Simulation summary

| Crystal | Space group | Case | Theory | Remark | Result |
|---|---|---|---|---|---|
| amorphous InGaZnO_x (In/Ga/Zn molar ratio 5/1/3) | - | O atom (bonded to 4 In; 3.05 Å from the defect) at an O vacancy holding one H (charge +1; as H on metal; the missing O was bonded to 3 In and 1 Zn; nearest metals In at 2.0 Å, In at 2.4 Å, In at 2.5 Å, Zn at 2.9 Å and In at 3.4 Å) | r²SCAN | not checked against measurements; a learned potential made the glass; the structure isn't a minimum in HSE06; without the cell's charged background, about 0.2 eV higher per unit of positive charge; with the core hole its sign may differ | initial-state O 1s binding-energy shift (relative to its element's mean in the defect-free film) 0.01 eV; initial-state O 1s binding-energy shift (relative to the same atom without the defect) -0.05 eV |
| dissociation of adsorbed SiBrI3 into SiBrI2* and I* on Si-terminated TaSi2(10-12) | - | - | RPBE//rev-vdW-DF2 | - | energy of the transition state relative to the gas-phase reactant 0.56 eV |
| wurtzite ZnO | - | F substituting for O next to Cu substituting for Zn, charge +1, spin 1/2, about Cs symmetry, nucleus: F with 3 Zn at 2.10 to 2.12 Å, part of the defect, 2.48 Å from the atom with the most spin | HSE | - | net spin on the atom (in its Voronoi cell) -0.002 electrons |
| amorphous InGaZnO4 of low density (5.53 g/cm³) | - | In atom (neighbours O at 2.11, 2.12, 2.14, 2.23, 2.29 and 2.32 Å; nearest metal Ga at 3.07 Å; 5.43 Å from the defect) at an O vacancy (charge +1; the missing O was bonded to 3 In; nearest metals In at 2.1 Å, In at 2.3 Å, In at 2.4 Å, Ga at 3.6 Å and Zn at 3.7 Å) | r²SCAN | a learned potential made the glass; this form is never the stable one in HSE06 | net s spin on the atom (in its PAW sphere) 0.004 electrons; net p spin on the atom (in its PAW sphere) 0.001 electrons; net d spin on the atom (in its PAW sphere) 0.001 electrons |
| β-Si3N4 | - | P substituting for Si next to Ge substituting for Si, charge -1, atom: N with 1 Si at 1.73 Å, 1 P at 1.74 Å and 1 Ge at 1.83 Å, 1.7 Å from the defect | r2SCAN ΔSCF | such values missed their lab check | core-level N 1s binding-energy shift (relative to the same site in the perfect crystal) -0.47 eV; core-level N 1s binding-energy shift (relative to the mean over N's sites in the perfect crystal) -0.37 eV; initial-state part of the N 1s shift (relative to the same site in the perfect crystal) -0.05 eV; final-state (screening) part of the N 1s shift (relative to the same site in the perfect crystal) -0.42 eV |
| gaseous MnH(CO)5 | - | name: pentacarbonylhydridomanganese | binary-encounter-Bethe (BEB) theory on Hartree-Fock orbitals with an ωB97M-V threshold | not checked against measurements; its ionization threshold is unsure; Hartree-Fock's electronic state may differ from DFT's | electron-impact ionization rate coefficient (Maxwellian electrons, kT = 2 eV) 3.4e-16 m³/s; electron-impact ionization rate coefficient (Maxwellian electrons, kT = 3 eV) 2.3e-15 m³/s; electron-impact ionization rate coefficient (Maxwellian electrons, kT = 5 eV) 1.5e-14 m³/s; electron-impact ionization rate coefficient (Maxwellian electrons, kT = 10 eV) 8.4e-14 m³/s |
| α-Ga2O3 | R-3c | Sb substituting for Ga, in the q = +2 charge state | GGA-PBEsol | - | on-site force constant of Sb (softest direction) 34.5 eV/Å²; on-site force constant of Sb (intermediate direction) 38.8 eV/Å²; on-site force constant of Sb (stiffest direction) 38.8 eV/Å² |
| single Ir adatom on free-standing pristine monolayer h-BN under 6% biaxial tensile strain | - | as-landed position, N_sheet = 72 with PBC | r2SCAN+rVV10 | - | highest filled level relative to the vacuum (on the atom's side) -5.25 eV; lowest empty level relative to the vacuum (on the atom's side) -4.07 eV |